Computed values

Compound	Symmetry	System	Method	CBM depth below vacuum [eV]
gallium aluminum nitride GaAlN₂	Pmn2₁, no. 31	(100) face, 4.7 Å film	DFT-PBEsol	3.88